First-principles data

formula, symmetry, method, "vibrations' share of the magnesium compound's zinc blende above its rock salt, at 1000 K [meV per formula unit]"
wurtzite zinc selenide, -, r2SCAN, 22
wurtzite zinc sulfide, "P63mc, #186", r2SCAN, 9